DFT results

crystal & space group & case & measured & theory & result \\
\hline
tetragonal La$_2$MoO$_5$ & P4/m & - & - & r2SCAN meta-GGA & mean atomic volume 15.2 Å³/atom \\
tetragonal Cd$_2$TeS & I$\bar{4}$2d & - & - & r2SCAN+rVV10 & formation energy from the elements -0.63 eV/atom \\
D8m Cr$_5$Si$_3$(101) slab & - & nonmagnetic calculation & - & r2SCAN meta-GGA & specific surface energy 2.54 J/m2 \\
monoclinic BaCu$_{10}$P$_4$ & C2/m & N in an interstitial position (N$_{\mathrm{i}}$) & - & DFT (PBEsol) & interstitial nitrogen binding energy -1.24 eV; volume change on inserting one N atom 12.5 Å^3; Δμ$_{tot}$ of the cell upon incorporation of a single N atom 0.00 μB \\
monoclinic Sc$_5$SnTe$_5$ & C2/m & - & - & r2SCAN+rVV10 & mean atomic volume 27.1 Å³/atom \\
orthorhombic PtVO$_4$ & Cmmm & - & - & HSE06 hybrid DFT & magnetic moment per atom 0.00 μB per atom \\
Ba2Mg17 & R-3m & (0001) surface & - & r2SCAN+rVV10 & specific surface energy 0.81 J/m2 \\
cubic Co$_2$PdSe$_4$(100) slab & Fd$\bar{3}$m & - & - & r2SCAN meta-GGA & ΔE$_{ads}$ of undissociated H$_2$ at the r²SCAN level -0.29 eV \\
GdNi4B & P6/mmm & - & saturation moment per atom = 1.07 μB & r2SCAN meta-GGA & magnetic moment per atom 1.17 μB per atom \\
orthorhombic HfTi$_2$C(100) slab & Cmmm & - & - & r2SCAN meta-GGA & specific surface energy 1.98 J/m2 \\
monoclinic Rb$_4$In$_2$S$_5$ & C2 & - & - & r2SCAN meta-GGA & magnetic moment per atom 0.00 μB per atom \\
trigonal chromium diselenide & P$\bar{3}$m1 & - & - & r2SCAN+U+rVV10 & formation energy from the elements -0.51 eV/atom \\
tetragonal NiGeTeO$_6$ & P4$_2$nm & - & - & r2SCAN+U & mean atomic volume 10.3 Å³/atom \\
orthorhombic barium yttrium oxide & Pnma & - & - & r2SCAN+rVV10 & mass per unit volume 5.83 g/cc; signed distance to the hull of all other phases (positive above) -38 meV/atom; crystal binding energy relative to isolated atoms 6.84 eV/atom \\
orthorhombic Hf$_5$Ge$_2$Si$_2$ & Pnma & - & - & r2SCAN meta-GGA & mass per unit volume 11.12 g/cc; signed distance to the hull of all other phases (positive above) -10 meV/atom; crystal binding energy relative to isolated atoms 6.25 eV/atom; DOS at E$_F$ 0.40 per eV per atom \\
tetragonal Rb$_2$K$_2$OCl$_2$ & I4/mmm & - & - & r2SCAN+rVV10 & shear modulus 9 GPa; modulus of elasticity 24 GPa \\